SiGe in Pmm2, Mg substituting for Si (site 3 of 5), 1 in 16 by hybrid DFT (HSE06) (remark: doubtful: it includes the strain energy of another functional's geometry) → substitution energy 1.97 eV
Sc3Zn2In in P4/mmm, W substituting for Sc (8-fold site), 1 in 12 by DFT (r2SCAN) → substitution energy 2.34 eV
cubic Yb4As3, substitutional Sr on the Yb site, sublattice concentration 1/16 by MS2 (remark: doubtful: it includes the strain energy of another functional's geometry) → substitution energy 0.46 eV
SnSiGe2 in Pmc21, Sb substituting for Sn (site 1 of 2), 1 in 8 by PET-OMAD-S (machine-learned potential) → substitution energy 0.41 eV
In1 Sn1 Zr2 in P4/mmm, substitutional Cd on the In site, sublattice concentration 1/8 by DFT (LDA) (remark: doubtful: it includes the strain energy of another functional's geometry) → substitution energy 0.18 eV
Au1 Zr1 in P4/nmm, substitutional Pd on the Au site, sublattice concentration 1/16 by DFT (PBEsol) → substitution energy -0.10 eV
In4BiTe2 in I41/amd, Cl substituting for Te, 1 in 8 by PET-OMat-S (machine-learned potential) → substitution energy -1.12 eV
LaP2 in Cc, Ba substituting for La (site 3 of 4), 1 in 8 by hybrid DFT (HSE06) (remark: doubtful: it includes the strain energy of another functional's geometry) → substitution energy 2.35 eV
Li4BaAs2 in R-3m, Te substituting for As, 1 in 14 by DFT (LDA) (remark: doubtful: it includes the strain energy of another functional's geometry) → substitution energy -0.41 eV
Al1 Ni1 Sc1 in P31m, substitutional Ge on the Al site, sublattice concentration 1/9 by optB88-vdW (remark: doubtful: it includes the strain energy of another functional's geometry) → substitution energy -0.14 eV
Ni4 Pd1 Sc1 in F-43m, substitutional Y on the Sc site, sublattice concentration 1/4 by DFT (LDA) (remark: doubtful: it includes the strain energy of another functional's geometry) → substitution energy 0.39 eV
S1 Ti1 in P6_3/mmc, substitutional Pt on the Ti site, sublattice concentration 1/18 by PET-OMat-S (machine-learned potential) → substitution energy 3.50 eV
A15 Nb3Pt in Pm-3n, substitutional Li on the Nb site, sublattice concentration 1/24 by r2SCAN+SOC → substitution energy 0.76 eV
Sb1 Sc6 Se5 in C2/m, substitutional S on the Se site (site 1 of 3), sublattice concentration 1/20 by DFT (LDA) (remark: doubtful: it includes the strain energy of another functional's geometry) → substitution energy -0.92 eV
Pb6 S7 Se1 Sn2 in Pmmm, substitutional Cu on the Sn site, sublattice concentration 1/4 by DFT (PBEsol) (remark: doubtful: it includes the strain energy of another functional's geometry) → substitution energy 1.89 eV
Bi1 Sb3 Se4 Te2 in P1, substitutional Sn on the Sb site (site 2 of 3), sublattice concentration 1/9 by r2SCAN+D3(BJ) → substitution energy -0.16 eV